First-principles data

* clean monoclinic WO₃(001), ordered monolayer of C6H6O (R-OH → RO* + H*, R = phenyl, H* on a surface anion), 1.84 molecules per nm², 1 per cell: rev-vdW-DF2 (remark: protons moved, so the layer isn't quite the equation's product) average number of bonds formed with the substrate 1 per molecule, bond length between the molecule's anchoring O atom and the substrate W 2.34 Å
* bare monoclinic HfO2(-111), ordered monolayer of the carboxylic acid C8H8O2 (R-COOH → RCOO* + H*, R = benzyl, H* on a surface anion), 2.29 molecules per nm², 1 per cell: rev-vdW-DF2 average number of bonds formed with the substrate 2 per molecule, mean O_ads–Hf_surf bond length 2.21 Å
* bare Cu(110), ordered monolayer of the carboxylic acid C7H6O2 (R-COOH → RCOO* + ½ H2, R = phenyl), 3.72 molecules per nm², 1 per cell: rev-vdW-DF2 average number of bonds formed with the substrate 2 per molecule, mean O_ads–Cu_surf bond length 1.94 Å
* clean monoclinic ZrO₂(-111), ordered monolayer of the sulfonic acid C6H6O3S (R-SO3H → RSO3* + H*, R = phenyl, H* on a surface anion), 4.51 molecules per nm², 2 per cell: rev-vdW-DF2 average number of bonds formed with the substrate 1.5 per molecule, mean O_ads–Zr_surf bond length 2.23 Å
* bare Au(111), ordered monolayer of C6H6O (R-OH → RO* + ½ H2, R = phenyl), 3.43 molecules per nm², 1 per cell: rev-vdW-DF2 (remark: without the herringbone reconstruction) average number of bonds formed with the substrate 1 per molecule, bond length between the molecule's anchoring O atom and the substrate Au 2.32 Å
* (110) face of bare tungsten, ordered monolayer of the thiol C7H8S (R-SH → RS* + ½ H2, R = benzyl), 4.04 molecules per nm², 2 per cell: rev-vdW-DF2 average number of bonds formed with the substrate 5 per molecule, mean C_ads–W_surf bond length 2.38 Å
* clean wz-ZnO(10-10) surface, ordered monolayer of C6H6O (R-OH → RO* + H*, R = phenyl, H* on a surface anion), 2.98 molecules per nm², 1 per cell: rev-vdW-DF2 average number of bonds formed with the substrate 2 per molecule, bond length between the molecule's anchoring O atom and the substrate Zn 2.00 Å, bond length between the molecule's anchoring C atom and the substrate Zn 2.24 Å
* bare Al(111), ordered monolayer of the phosphonic acid C6H2F5O3P (R-PO(OH)2 → RPO3H* + ½ H2, R = pentafluorophenyl), 2.9 molecules per nm², 1 per cell: rev-vdW-DF2 average number of bonds formed with the substrate 2 per molecule, mean O_ads–Al_surf bond length 1.94 Å
* (111) face of bare rhodium, ordered monolayer of the thiol C7H8S (R-SH → RS* + ½ H2, R = benzyl), 4.02 molecules per nm², 2 per cell: rev-vdW-DF2 average number of bonds formed with the substrate 3 per molecule, mean S_ads–Rh_surf bond length 2.46 Å
* (110) face of bare niobium, ordered monolayer of the thiol C6H6S (R-SH → RS* + ½ H2, R = phenyl), 3.72 molecules per nm², 2 per cell: rev-vdW-DF2 (remark: a ring has leant over, and binds through its carbons) average number of bonds formed with the substrate 9 per molecule, mean C_ads–Nb_surf bond length 2.50 Å, mean S_ads–Nb_surf bond length 2.58 Å
* unpassivated (110) face of rutile-structured GeO₂, ordered monolayer of the sulfonic acid C6H6O3S (R-SO3H → RSO3* + H*, R = phenyl, H* on a surface anion), 2.8 molecules per nm², 1 per cell: rev-vdW-DF2 (remark: sensitive to the slab's thickness) average number of bonds formed with the substrate 2 per molecule, mean O_ads–Ge_surf bond length 2.04 Å
* (111) face of bare nickel, ordered monolayer of the thiol C6HF5S (R-SH → RS* + ½ H2, R = pentafluorophenyl), 3.85 molecules per nm², 2 per cell: rev-vdW-DF2 average number of bonds formed with the substrate 3 per molecule, mean S_ads–Ni_surf bond length 2.16 Å
* (0001) face of bare ruthenium, ordered monolayer of the carboxylic acid C8H8O2 (R-COOH → RCOO* + ½ H2, R = benzyl), 3.97 molecules per nm², 2 per cell: rev-vdW-DF2 average number of bonds formed with the substrate 2 per molecule, mean O_ads–Ru_surf bond length 2.08 Å
* bare hexagonal La2O3(0001), ordered monolayer of the thiol C6H6S (R-SH → RS* + H*, R = phenyl, H* on a surface anion), 3.74 molecules per nm², 2 per cell: rev-vdW-DF2 (remark: includes a rearrangement of the surface) average number of bonds formed with the substrate 3 per molecule, mean S_ads–La_surf bond length 3.09 Å
* bare AlN(10-10) surface, ordered monolayer of the phosphonic acid C6H7O3P (R-PO(OH)2 → RPO3H* + H*, R = phenyl, H* on a surface anion), 3.24 molecules per nm², 1 per cell: rev-vdW-DF2 (remark: protons moved, so the layer isn't quite the equation's product) average number of bonds formed with the substrate 2 per molecule, mean O_ads–Al_surf bond length 1.76 Å